compound & method & remark & result \\
\hline
melt-quenched amorphous Si$_{0.52}$Al$_{0.29}$Y$_{0.19}$O$_{1.28}$N$_{0.32}$ & r2SCAN+rVV10 & a learned potential made the glass & density (d) 3.354 g/cm^3; Young's modulus (Y) 126 GPa; average cation CN 4.59; average distance between bonded atoms 1.893 Å; per-atom formation energy -2.78 eV per atom \\
melt-quenched amorphous HfO$_2$-Ta$_2$O$_5$-Nb$_2$O$_5$ (molar ratio 66.7:17.3:16) & r2SCAN+rVV10 & a learned potential made the glass & density (d) 7.643 g/cm^3; Young's modulus (Y) 110 GPa; average cation CN 6.05; average distance between bonded atoms 2.044 Å; per-atom formation energy -3.30 eV per atom \\
melt-quenched amorphous Te$_{45}$Ge$_{28}$As$_{22}$Sb$_5$ & r2SCAN+rVV10 & a learned potential made the glass & density (d) 5.364 g/cm^3; Young's modulus (Y) 25.9 GPa; mean coordination number (MCN) 2.88; average distance between bonded atoms 2.636 Å; per-atom formation energy 0.0635 eV per atom \\
melt-quenched amorphous Sb$_{40}$Se$_{33}$As$_{15}$S$_{12}$ & r2SCAN+rVV10 & a learned potential made the glass & density (d) 5.095 g/cm^3; Young's modulus (Y) 21.1 GPa; mean coordination number (MCN) 2.69; average distance between bonded atoms 2.624 Å; per-atom formation energy -0.101 eV per atom \\
melt-quenched amorphous Si$_{0.62}$Al$_{0.38}$O$_{1.43}$N$_{0.25}$ & r2SCAN+rVV10 & a learned potential made the glass & density (d) 2.668 g/cm^3; Young's modulus (Y) 113 GPa; average cation CN 4.13; average distance between bonded atoms 1.715 Å; per-atom formation energy -2.69 eV per atom \\
melt-quenched amorphous Se$_{48}$Te$_{27}$Ge$_{25}$ & r2SCAN+rVV10 & a learned potential made the glass & density (d) 4.559 g/cm^3; Young's modulus (Y) 14.9 GPa; mean coordination number (MCN) 2.54; average distance between bonded atoms 2.476 Å; per-atom formation energy -0.105 eV per atom \\
amorphous Fe85P10Co5 & r²SCAN & a learned potential made the glass & density (d) 7.422 g/cm^3; mean coordination number (MCN) 12.5; average distance between bonded atoms 2.577 Å; per-atom formation energy -0.00783 eV per atom \\
melt-quenched amorphous SiO$_2$-B$_2$O$_3$-P$_2$O$_5$ (molar ratio 66.7:27.3:6) & r2SCAN+rVV10 & a learned potential made the glass & density (d) 2.119 g/cm^3; Young's modulus (Y) 43.8 GPa; average cation CN 3.61; average distance between bonded atoms 1.524 Å; per-atom formation energy -2.73 eV per atom \\